{"compound": "Mg6Pd2Cu", "space_group": "No. 164", "method": "HSE12s", "density of states within about 0.2 eV of the Fermi level [states/eV per atom]": 0.309}
{"compound": "YSc4Pd5", "space_group": "P4/mmm", "system": "(101) surface, 6.5 Å film", "method": "HSE06", "density of states within about 0.2 eV of the Fermi level [states/eV per atom]": 0.582}
{"compound": "germanium(II) telluride", "space_group": "No. 166", "method": "LDA", "density of states within about 0.2 eV of the Fermi level [states/eV per atom]": 0.068}
{"compound": "paramontroseite VO2", "space_group": "Pnma", "system": "(100) surface, 13.9 Å film", "method": "r²SCAN", "density of states within about 0.2 eV of the Fermi level [states/eV per atom]": 0.268, "spin polarisation near the Fermi level [%]": 100, "largest spin moment on one atom [μB]": 1.012}
{"compound": "Ca2MgCu4", "space_group": "No. 140", "system": "(101) surface, 6.0 Å thick", "method": "r²SCAN", "remark": "doubtful", "density of states within about 0.2 eV of the Fermi level [states/eV per atom]": 0.374}
{"compound": "SrMgPtGa2", "space_group": "Imm2", "system": "(100) surface, 4.4 Å film", "method": "rev-vdW-DF2", "remark": "doubtful", "density of states within about 0.2 eV of the Fermi level [states/eV per atom]": 0.604}
{"compound": "TaNb5Ru6", "space_group": "No. 71", "system": "(010) surface, 10.3 Å thick", "method": "HSE06", "density of states within about 0.2 eV of the Fermi level [states/eV per atom]": 0.430}
{"compound": "CoNiCu3", "space_group": "R3m", "method": "HISS", "density of states within about 0.2 eV of the Fermi level [states/eV per atom]": 0.274, "spin polarisation near the Fermi level [%]": -26.64, "largest spin moment on one atom [μB]": 2.123}
{"compound": "Sc2RhGeSi", "space_group": "No. 12", "system": "(010) surface, 8.0 Å thick", "method": "r²SCAN", "density of states within about 0.2 eV of the Fermi level [states/eV per atom]": 0.787}
{"compound": "FeCoNi3", "space_group": "No. 63", "system": "(001) surface, 5.2 Å thick", "method": "r²SCAN", "density of states within about 0.2 eV of the Fermi level [states/eV per atom]": 0.810, "spin polarisation near the Fermi level [%]": -65.80, "largest spin moment on one atom [μB]": 3.290}
{"compound": "HfGe2BiO8", "system": "(100) film, about 10 Å thick", "method": "HISS", "density of states within about 0.2 eV of the Fermi level [states/eV per atom]": 0.157}
{"compound": "Ti3Mo2", "system": "(0001)-oriented film, thickness ≈ 9 Å, indexed as {111} in the underlying cubic cell, Nb substituted for the outermost Ti", "method": "HSE12s", "density of states within about 0.2 eV of the Fermi level [states/eV per atom]": 1.008}
{"compound": "ScHf4Zn5", "space_group": "No. 123", "method": "OFR2", "density of states within about 0.2 eV of the Fermi level [states/eV per atom]": 0.512}
{"compound": "NaZrS2", "space_group": "R-3m", "system": "(11-20) surface, 3.6 Å film", "method": "PBEsol", "density of states within about 0.2 eV of the Fermi level [states/eV per atom]": 0.940}
{"compound": "TiNb2Ru3", "space_group": "No. 123", "system": "(110) surface, 10.7 Å thick", "method": "LDA", "density of states within about 0.2 eV of the Fermi level [states/eV per atom]": 0.930}
{"compound": "SnTe5", "system": "(100)-oriented film, thickness ~11 Å, Se replacing the outermost Te atoms", "method": "HSEsol+SOC", "density of states within about 0.2 eV of the Fermi level [states/eV per atom]": 0.420}